Simulation summary

DFT (PBEsol) run on AlB2-type B2Zr, -2.4% (11-20) biaxial strain finished: min. optical phonon freq. at Γ (imag. as negative) = 476.7 1/cm, λ = 0.110, electron mean free path at room temperature = 57.58 nm